First-principles data

1. Ag2 Ca1 P2 (space group I4/mmm), (100) surface plane, 6.3 Å slab: PBE average distance from each atom to its closest neighbor 2.559 angstrom, film thickness t from the outermost nuclear positions 4.436 angstrom, minimum interatomic distance 2.142 angstrom
2. ordered GaAs0.8Sb0.2 (space group Cm), (010) surface plane, 4.1 Å slab: PBE average distance from each atom to its closest neighbor 2.464 angstrom, film thickness t from the outermost nuclear positions 3.134 angstrom, minimum interatomic distance 2.439 angstrom
3. lithium zinc germanate (Li2ZnGeO4) (space group C2/m), (010) surface plane, 4.4 Å slab: PBEsol average distance from each atom to its closest neighbor 1.860 angstrom, film thickness t from the outermost nuclear positions 3.352 angstrom, minimum interatomic distance 1.708 angstrom
4. Hf1 Mo1 P1 (space group P-62m), (10-10) surface plane, 12.0 Å slab: PBE average distance from each atom to its closest neighbor 2.562 angstrom, film thickness t from the outermost nuclear positions 10.47 angstrom, minimum interatomic distance 2.418 angstrom
5. α-alumina, (0001) surface plane, 4.4 Å slab: PBE average distance from each atom to its closest neighbor 1.748 angstrom, film thickness t from the outermost nuclear positions 2.780 angstrom, minimum interatomic distance 1.711 angstrom
6. Ti2AlC MAX phase (space group P63/mmc), (11-20) surface, 6.1 Å film: PBE average distance from each atom to its closest neighbor 2.208 angstrom, film thickness t from the outermost nuclear positions 4.462 angstrom, minimum interatomic distance 1.991 angstrom
7. GaAlN2 (space group Cm), (010) surface, 6.3 Å film: PBE average distance from each atom to its closest neighbor 1.854 angstrom, film thickness t from the outermost nuclear positions 4.844 angstrom, minimum interatomic distance 1.797 angstrom
8. Ag2 Ba1 S4 Sn1 (space group I222), (001) surface plane, 4.2 Å slab: PBE average distance from each atom to its closest neighbor 2.523 angstrom, film thickness t from the outermost nuclear positions 2.900 angstrom, minimum interatomic distance 2.413 angstrom
9. gold(III) oxide (Au2O3) (space group Fdd2), (010) surface plane, 6.4 Å slab: PBEsol average distance from each atom to its closest neighbor 1.960 angstrom, film thickness t from the outermost nuclear positions 5.170 angstrom, minimum interatomic distance 1.940 angstrom
10. PbI2 (space group P42/mnm), (001) surface, 9.5 Å film: PBEsol average distance from each atom to its closest neighbor 3.011 angstrom, film thickness t from the outermost nuclear positions 7.400 angstrom, minimum interatomic distance 2.991 angstrom
11. delta2-molybdenum mononitride, (10-10) surface plane, 5.0 Å slab: PBEsol average distance from each atom to its closest neighbor 2.065 angstrom, film thickness t from the outermost nuclear positions 3.637 angstrom, minimum interatomic distance 2.065 angstrom
12. Si2 Ta1 Ti1 (space group P-6m2), (010) surface plane, 7.3 Å slab: PBEsol average distance from each atom to its closest neighbor 2.585 angstrom, film thickness t from the outermost nuclear positions 5.638 angstrom, minimum interatomic distance 2.548 angstrom